Formula  System  Theory  Remark  Result
normal-density amorphous SiO2 generated by bond switching  reaction Si-O + HBr → Si-Br + H-O of one molecule with one Si-O bond, mean over 3 typical bonds  rev-vdW-DF2 on r2SCAN+rVV10 geometries  the same calculation in r2SCAN+rVV10 missed its lab check on reaction energies; the glass is a bond-switching model; at some sites the attacked bond doesn't fully break  reaction energy (from the free gas and the empty glass, negative if favourable) 1.49 eV
the reaction Ni(CH3)Cl* → NiCl* + CH3* on Al-terminated Ni2Al3(10-11)  -  RPBE//rev-vdW-DF2  this method puts whole depositions too far uphill  reaction energy (each species adsorbed separately) -0.42 eV
α-AlF3(01-12) at its fivefold-coordinated site  ligand transfer F* + HCl → Cl* + HF, which hands Cl to a top Al atom (originally bonded to 5 F), 1.92 nm² cell  rev-vdW-DF2//r2SCAN+rVV10  not checked against measurements; the ligand ends on another atom  reaction energy (from the separated reactants to the separated products) 0.34 eV
a-Si3N4 (NH2 areal density = 4.3 nm⁻², NH areal density = 4.3 nm⁻²)  etch step (*N)2SiF2 + HF(g) → (*N)SiF3 + *NH (HF breaking the Si-N back bond, with a neighbouring group of the surface as the proton's relay; once the site has reacted with 1 HF), at the Si that starts bonded to F at 1.59, F at 1.60, N at 1.72 and N at 1.73 Å, whose 1.73 Å bond breaks, 1.16 nm² cell  r2SCAN+rVV10  not checked against measurements; its edge-sharing tetrahedra may be unusually reactive; one patch of a glass that a learned potential made; one site of one small amorphous model; the surface is metastable, as it has a lower form  reaction energy (from the separated reactants to the product) -1.35 eV
the reaction Si2H6* → SiH3SiH2* + H* on Si-terminated NbSi2(10-12) precovered with 6.5 Br per nm²  1.53 nm² cell  r2SCAN+rVV10//rev-vdW-DF2  not checked against measurements; the surface itself rearranges; an adsorbed state may be short-lived; the layer rearranges into a higher form than its reference, and a lower one may exist  reaction energy (each species adsorbed separately) -0.48 eV
the reaction CH3OH* → CH3O* + H* on Ru(0001) precovered with 5.9 CO per nm²  1.02 nm² cell  optB88-vdW//rev-vdW-DF2  not checked against measurements  reaction energy (each species adsorbed separately) -0.41 eV
hydrogenated amorphous silicon carbonitride (SiCN:H) with 21% H (modelled as Si46N32C26H28)  reaction Si-H + HCl → Si-Cl + H2 of one molecule with one Si-H bond, lowest found in a search over such bonds  r2SCAN on r2SCAN+rVV10 geometries  the same calculation in r2SCAN+rVV10 missed its lab check on reaction energies; the glass is a bond-switching model; this glass's gap and easiest reactions may be those of defects  reaction energy (from the free gas and the empty glass, with the by-product removed to the gas, negative if favourable) -1.00 eV
HfSiO4 in the amorphous state  reaction Si-O + CH3OH → Si-OCH3 + H-O of one molecule with one Si-O bond, at one 1.62 Å bond picked for a low transition state, with the attacked Si bonded to 4 O, and the leaving O to 1 Si and 2 Hf at angles of 93° and 171° to the bond  PBE0-D3(BJ) on r2SCAN+rVV10 geometries  the same calculation in r2SCAN+rVV10 missed its lab check on reaction energies; a learned potential made the glass; other bonds change too; the search is unsure in glasses with a metal; the attacked bond doesn't fully break  reaction energy (from the free gas and the empty glass, negative if favourable) -0.09 eV
adsorbed CF2C(O)CC(CF)O → adsorbed CC(O)CC(CF2)O + adsorbed F on η2-CuAl(001) with Al/Cu termination, lattice axes labelled so that b < c < a  -  RPBE//rev-vdW-DF2  not checked against measurements  reaction energy (each species adsorbed separately) -2.35 eV
amorphous Si2N2O with 1.7 NH2, 3.4 OH and 3.4 NH per nm²  etch step (*O)2Si(OH)2 + H2O(g) → (*O)Si(OH)3 + *OH (H2O breaking the Si-O back bond; once the site has reacted with 1 H2O), at the Si that starts bonded to O at 1.60, O at 1.63, O at 1.63 and O at 1.63 Å, whose 1.60 Å bond breaks, 1.18 nm² cell  HSE06-D3(BJ)//r2SCAN+rVV10  not checked against measurements; its edge-sharing tetrahedra may be unusually reactive; one patch of a glass that a learned potential made; one site of one small amorphous model; the surface is metastable, as it has a lower form  reaction energy (from the separated reactants to the product) -0.65 eV
the reaction SiClF2* → SiClF* + F* on Si-terminated HfSi(210) (axes b < c < a)  -  rev-vdW-DF2  not checked against measurements  reaction energy (each species adsorbed separately) 0.01 eV
surface reaction HF(ads) → F(ads) + H(ads) on Pt(111)  -  optB88-vdW//rev-vdW-DF2  not checked against measurements  reaction energy (each species adsorbed separately) 0.53 eV
surface step Al(CH3)BrCl* → AlBrCl* + CH3* on Al-terminated ZrAl3(110) with the D0₂₃ structure  -  RPBE//rev-vdW-DF2  this method puts whole depositions too far uphill  reaction energy (each species adsorbed separately) 0.21 eV
decomposition of SiHCl3* into SiHCl2* and Cl* over Si-terminated C54 TiSi2(111) with N(CH3)2 preadsorbed at 3.7 × 10¹⁴ cm⁻²  1.36 nm² cell  r2SCAN+rVV10//rev-vdW-DF2  not checked against measurements; the layer rearranges into a higher form than its reference, and a lower one may exist  reaction energy (each species adsorbed separately) -0.24 eV
SnO2(110) (rutile, P4_2/mnm, clean surface)  etch step *SnBr2 + HBr(g) → *SnBr2-Br + H (on 1 O) (HBr splitting its H-Br bond; once the site has reacted with 2 HBr), 1.29 nm² cell  RPBE//r2SCAN+rVV10  not checked against measurements; a surface atom is also pulled from its site; other bonds change too; sensitive to the slab's thickness; the product isn't quite the equation's  reaction energy (from the separated reactants to the product) -2.25 eV
dissociation of adsorbed O2 into 2 adsorbed O atoms on Rh(100)  -  r2SCAN+rVV10//rev-vdW-DF2  not checked against measurements  reaction energy (each species adsorbed separately) -2.73 eV
splitting of surface-bound MoO2Br into surface-bound MoOBr and one oxygen adatom on the molybdenum/silicon-terminated (110) face of tetragonal MoSi2  -  rev-vdW-DF2  this method puts whole depositions too far uphill  reaction energy (each species adsorbed separately) -0.22 eV
CHC* → CH* + C* on Al/Ru-terminated RuAl(110)  -  r2SCAN+rVV10//rev-vdW-DF2  not checked against measurements; the slab's lower magnetic state isn't used  reaction energy (each species adsorbed separately) -0.56 eV
surface reaction CHCNH_ads → CHCN_ads + H_ads on CoSi2(110), Co/Si termination  -  r2SCAN+rVV10//rev-vdW-DF2  not checked against measurements  reaction energy (each species adsorbed separately) -0.18 eV
hydrogenated a-Si containing 10 atomic percent hydrogen (represented by H12Si108)  reaction Si-Si + HCl → Si-Cl + H-Si of one molecule with one Si-Si bond, at one 2.29 Å bond picked as typical, with the attacked Si bonded to 1 H and 3 Si, and the leaving Si to 4 Si at angles of 103°, 113° and 123° to the bond  PBE0-D3(BJ) on r2SCAN+rVV10 geometries  the same calculation in r2SCAN+rVV10 missed its lab check on reaction energies; a learned potential made the glass; other bonds change too; some cells of the glass have a lower form; the attacked bond doesn't fully break  reaction energy (from the free gas and the empty glass, negative if favourable) 0.57 eV
the reaction CH3OH* → CH2OH* + H* on Al/Cu-terminated θ-CuAl2(101)  -  optB88-vdW//rev-vdW-DF2  not checked against measurements  reaction energy (each species adsorbed separately) 0.29 eV
reaction Mo((CH3)3CN)2(N(CH3)2)2* → Mo((CH3)3CN)2(N(CH3)2)* + N(CH3)2* on Si-terminated Mo5Si3(110)  -  RPBE//rev-vdW-DF2  this method puts whole depositions too far uphill  reaction energy (each species adsorbed separately) -0.44 eV
reaction Co(tmeda)Cl2* + BH2* → Co(tmeda)Cl* + BH2Cl* on Co(0001)  tmeda: tetramethylethylenediamine  RPBE//rev-vdW-DF2  this method puts whole depositions too far uphill; a bond is so stretched that an adsorbate may be little more than its pieces; a pose with a barely broken bond is lower  reaction energy (each species adsorbed separately) 0.20 eV
bare monoclinic HfO2(001)  etch step *HfCl2 + HCl(g) → *HfCl2-Cl + H (on 1 O), where Cl is shared with Hf (HCl splitting its H-Cl bond; once the site has reacted with 2 HCl), 1.06 nm² cell  rev-vdW-DF2//r2SCAN+rVV10  not checked against measurements; the surface is metastable, as it has a lower form  reaction energy (from the separated reactants to the product) -0.86 eV